Calculated properties

tetragonal BiLiOSe (P4/nmm, #129)
functional: rVV10
remark: without LO-TO splitting
top optical phonon: 442 cm-1